DFT results

According to r2SCAN+rVV10, the reaction CH3* → CH3(g) (desorption of a radical) at a surface Si atom on 4H-SiC(0001), otherwise H-terminated (adjacent Si-H group, surface supercell of 0.98 nm²) (remark: not checked against measurements) has a desorption energy of 3.76 eV.